DFT results

When a neutral oxygen interstitial (Oᵢ) in MgYPd₅P₂ (P4/mmm) (supercell size: 36 atoms) is calculated with r2SCAN+rVV10, the D(E) averaged from about 0.4 eV below to about 0.4 eV above E_F is 0.267 states/eV per atom.

When LiSnPbCl₅ (P1) is calculated with DFT-PBEsol, the Pb–neighbour distance averaged over the 6 closest atoms is 2.868 Å.

We ran DFT-r2SCAN on W₂MoCrN₄ (P6̄2m) (remark: doubtful) and found that its formation energy from the elements is -0.37 eV atom⁻¹.

When Cs₂TcBr₄I₂ (I4/mmm) is calculated with DFT-r2SCAN, the V/N is 36.9 Å³ per atom.

When the (11-20) surface of Mg6Pd2Cu (P-3m1) (9.1 Å film) is calculated with DFT-PBEsol, the specific surface energy is 0.93 J/m².

We ran DFT-r2SCAN on PbCdSn₃Te₅ (Cm) and found that its formation energy from the elements is -0.33 eV atom⁻¹.

We ran DFT (LDA) on the (101) surface of body-centered tetragonal Sn (I4/mmm) (film thickness 15.4 Å) and found that its D(E) averaged from about 0.2 eV below to about 0.2 eV above E_F is 0.616 states/eV per atom.

We ran HSE12s on the (101) surface of LaRhAsF (P4/nmm) (7.3 Å film) (remark: doubtful: it includes the strain energy of another functional's geometry) and found that its specific surface energy is 1.07 J/m².

We ran PET-OMAD-S (machine-learned potential) on NbB2 (P63/mmc) and found that its V/N is 9.7 Å³ per atom.

We ran r2SCAN+rVV10 on a neutral fluorine interstitial (Fᵢ) in CaLa₂CoO₆ (R3̄) (supercell size: 30 atoms) and found that its D(E) averaged from about 0.4 eV below to about 0.4 eV above E_F is 0.152 states/eV per atom, its spin polarization P close to the Fermi level is -34.11 %, its total spin moment per cell is 5.494 μ_B and its highest spin magnetic moment among all atomic sites is 2.828 μ_B.

When RhSbO₄ (I4₁md) is calculated with HISS+SOC, the computed minimum direct band gap is 3.235 eV.

When inverse Heusler Fe₂CoAl is calculated with EAM (force field), the longitudinal wave velocity of the polycrystalline aggregate is 6.045 km s⁻¹, the v_t (polycrystal) is 3.258 km s⁻¹ and the Debye temperature (elastic) is 468.9 K.